Simulation summary

HSE06 ΔSCF on r²SCAN+rVV10 geometries run on OH-terminated α-cristobalite SiO2(101) bearing 4.9 single Si–OH groups per square nanometer, N atom (in H5N2Si; bonded to H, N and Si) of the adsorbed product of the step O-SiH3* + N2H4 → O-SiH2(NHNH2)* + H2 (earlier: SiH3(NiPr2) binds at O-H and loses NiPr2 as HNiPr2), areal coverage of 0.61 per square nanometer (remark: not checked against measurements; the product may have lower forms) finished: core-level N 1s binding-energy shift (relative to N bonded to 2 H and N in gaseous N2H4) = -0.64 eV
LC-ωPBE-D3(BJ)/SMD//B3LYP-D4 run on Si-N bond breaking by H2O (NH3-assisted, aqueous, Si3N4 cluster model Si(NH2)F2-N(SiH3)2), microsolvated by 3 extra waters, 1 mol/L etchant, associative route (remark: this method missed its lab check) finished: Gibbs energy of the fourth transition state relative to the separated reactants (Si-O forms, 25 °C) = 3.1 kJ/mol, Gibbs energy of the fourth intermediate relative to the separated reactants (adduct, 25 °C) = -22.7 kJ/mol, Gibbs energy of the fifth intermediate relative to the separated reactants (adduct, 25 °C) = -39.1 kJ/mol, Gibbs energy of the sixth transition state relative to the separated reactants (H transfer, 25 °C) = -13.2 kJ/mol, Gibbs energy of the sixth intermediate relative to the separated reactants (adduct, 25 °C) = -21.6 kJ/mol, Gibbs energy of the seventh transition state relative to the separated reactants (Si-N breaks, 25 °C) = -9.8 kJ/mol
HISS run on β-Ga2O3 (space group C2/m), Mg on Ga's site next to a vacancy of Ga, on the Ga site with 4 O neighbours at a mean 1.84 Å and the Ga site with 4 O neighbours at a mean 1.84 Å, net spin 1 μB at charge +1 and 2 μB at charge 0, in a metastable form at charge 0 (remark: the same atoms are lower as another defect; one charge is never the lowest (negative U); the pair isn't bound at some charges; from an extrapolated curve; such values missed their lab check) finished: relaxation energy (charge 0, from the geometry of charge +1) = 4.68 eV
ωB97X-D3(BJ) run on the product complex of the gas-phase ligand exchange MoF6 + GeH4 → MoHF5 + GeH3F, singlet finished: entropy at 298 K and 1 bar relative to the separated reactants = -113.9 J/(mol K), total Hirshfeld charge on the first reactant's atoms = -0.30 e
PBEsol run on bare InP(110), band of the rock of CH3 bonded to Si (mixed with the antisymmetric Si-C stretch of CH3 bonded to Si; the 3rd highest in wavenumber of 4 such; 2 modes per cell) at the reacting site after the step SiMe3(NMe2) → SiMe3* + NMe2*, 1.5 nm² cell (remark: not checked against measurements; the product may have lower forms) finished: infrared intensity (per cell, field normal to the surface) = 1.0 km/mol
HSE06 at r²SCAN's lattice run on zinc oxide, lithium-for-zinc substitution, charge -1, C3v symmetry, local vibrational mode: the 2nd highest of 2, in a phonon gap (remark: its lab check passed, but had no case like this) finished: harmonic wavenumber = 350 cm-1
PBEsol on HSE06 geometries run on diamond (carbon), defect pair of a substitutional magnesium atom and a substitutional sulfur atom, defect charge +1, electron spin 1/2, point symmetry close to C_3v finished: net spin on all the C atoms = 0.84 electrons, net spin on all the Mg atoms = 0.05 electrons, net spin on all the S atoms = 0.11 electrons
rev-vdW-DF2 run on bare Al(111), ordered monolayer of the phosphonic acid C11H23O3P (R-PO(OH)2 → RPO3H* + ½ H2, R = undec-10-enyl), 3.63 molecules per nm², 1 per cell (remark: this kind of calculation missed its lab check; such tilts were far too large) finished: tilt of the tails from the surface normal = 52 degrees
r²SCAN+rVV10//rev-vdW-DF2 run on CH3OH adsorbed on Al-terminated Ni2Al3(10-11) (remark: the same calculation in rev-vdW-DF2 missed its lab check on binding energies) finished: harmonic free energy of adsorption at 10 Pa (200 °C) = 0.15 eV, harmonic free energy of adsorption at 10 Pa (300 °C) = 0.38 eV, harmonic free energy of adsorption at 10 Pa (400 °C) = 0.61 eV
HSE06 on r²SCAN geometries run on amorphous phase of In-Ga-Zn-O with 2:1:3 cation stoichiometry, O atom (bonded to 1 In and 2 Ga; 3.34 Å from the defect) at interstitial H (charge -1; as a hydroxyl; nearest metals Zn at 2.3 Å, Zn at 2.4 Å, Ga at 2.7 Å, Zn at 2.9 Å and Ga at 3.0 Å) (remark: such values missed their lab check; a learned potential made the glass; it may ionize in a larger cell; metals trap two of the electrons, and in HSE06 such forms are almost never as stable as charge +1) finished: quadrupole coupling C_Q of ¹⁷O = 5.51 MHz
rev-vdW-DF2 run on α-Al2O3(0001) (hydroxylated, bridging OH: 15.3 nm⁻²), band of the bend of OH bonded to two Al and Ti (the 2nd highest in wavenumber of 4 such; one mode per cell) at the reacting site after the step O-SiMe3* + TiCl4 → O-TiCl3* + SiMe3Cl (earlier: SiMe3(NMe2) binds at O-H and loses NMe2 as HNMe2), cell covering 1.4 square nanometres (remark: such values missed their lab check in r2SCAN+rVV10; the product may have lower forms) finished: harmonic wavenumber = 1084 cm-1
PBEsol run on a single Co adatom on Cu(111) with Pt in a quarter of its top layer (remark: not checked against measurements; the added element's arrangement is assumed) finished: hopping diffusion barrier in the easiest direction = 0.241 eV